Computed values

Formula  Space group  Case  Functional  Remark  Defect formation energy [eV]
SrCo2As2  I4/mmm  neutral Co vacancy, 25-atom cell, from the pure elements  MACE-MPA-0 (machine-learned potential)  -  0.5
Pb3SnTi2O9  P1  neutral O vacancy (site 2 of 6), 45-atom cell, from the pure elements  r2SCAN  -  3.6
Ga2AlAs2Sb  P3m1  neutral Al-on-As antisite (next to 4 Ga), 24-atom cell, from the pure elements  PBE  doubtful  1.8
osmium diselenide  Pa-3, cubic  neutral Os vacancy, Os-rich limit, 24-atom supercell  r2SCAN  -  1.9
NiTeSe  P3m1, trigonal  neutral interstitial H atom, 27-atom supercell, elemental reference states  optB88-vdW  doubtful: it includes the strain energy of another functional's geometry  1.0
Hf2ZrSn3N8  P1  neutral N vacancy (site 5 of 8), 28-atom cell, from the pure elements  MACE-MPA-0 (machine-learned potential)  -  1.1
D019 yttrium trialuminide  -  neutral Al on the Y site, Y-rich limit, 24-atom supercell  PET-OMAD-S (machine-learned potential)  -  3.1
ZrNb₃C₄  R-3m, rhombohedral  neutral C interstitial, 32-atom supercell, elemental reference states  PBEsol  doubtful: it includes the strain energy of another functional's geometry  4.2
ordered Sn₀.₇₅Ge₀.₂₅O₂  Pmmm, orthorhombic  neutral O vacancy (site 1 of 4), 24-atom supercell, elemental reference states  r2SCAN  -  4.3
LiMgPtSn  F-43m  neutral Mg-on-Sn antisite, 32-atom cell, from the pure elements  PBEsol  -  0.2
ordered InP₀.₂As₀.₆Sb₀.₂  Cm, monoclinic  neutral As vacancy (site 2 of 3), 30-atom supercell, elemental reference states  PBE+D3  doubtful: it includes the strain energy of another functional's geometry  2.1
TiHf₂C₂N  I4mm, tetragonal  neutral N vacancy, 30-atom supercell, elemental reference states  PBEsol  -  3.6
GaAl₂BAs₄  Cm, monoclinic  neutral Al vacancy (site 2 of 2), 32-atom supercell, elemental reference states  WC  doubtful: it includes the strain energy of another functional's geometry  2.5
LaGa₂  P6/mmm, hexagonal  neutral Ga vacancy, Ga-rich limit, 24-atom supercell  MACE-MPA-0 (machine-learned potential)  -  1.8
lithium orthothioborate  Pnma, orthorhombic  neutral S vacancy (site 2 of 2), 28-atom supercell, elemental reference states  PET-OMat-S (machine-learned potential)  -  3.8
InGa4AlSb6  P3m1  neutral Sb-on-Ga antisite (site 4 of 4), 36-atom cell, from the pure elements  PBE  -  1.5
ordered In₀.₅Ga₀.₅S₀.₇₅Se₀.₂₅  P3m1, trigonal  neutral Ga vacancy (site 1 of 2), +1.5% biaxial (0001) strain, 32-atom supercell, elemental reference states  vdW-DF-cx  doubtful: it includes the strain energy of another functional's geometry  2.8
GeSi₂  P3m1, trigonal  neutral Si vacancy (site 1 of 8), Ge-rich limit, 48-atom supercell  RPBE  doubtful  2.3
ordered W₀.₅Mo₀.₅Te₂  P-6m2, hexagonal  neutral Mo vacancy, 24-atom supercell, elemental reference states  PET-MAD-S 1.6 (machine-learned potential)  doubtful: it includes the strain energy of another functional's geometry  2.7
LiTa₂S₄  -  neutral S vacancy (6-fold site) in a sheet, 28-atom supercell, elemental reference states  RPBE  doubtful: it includes the strain energy of another functional's geometry  3.5
W2GeSi3  Cmmm  neutral H interstitial, 24-atom cell, from the pure elements  PW91  doubtful: it includes the strain energy of another functional's geometry  1.5
GaAl₂  C2/c, monoclinic  neutral Al vacancy (site 2 of 2), Ga-rich limit, 36-atom supercell  LDA  doubtful: it includes the strain energy of another functional's geometry  0.4
ScAlN2  P4/mmm  neutral Al vacancy, 32-atom cell, from the pure elements  PBEsol  -  6.3
CaNi₂Si₂  I4/mmm, tetragonal  neutral Ca vacancy, 25-atom supercell, elemental reference states  SevenNet-0 (machine-learned potential)  -  2.9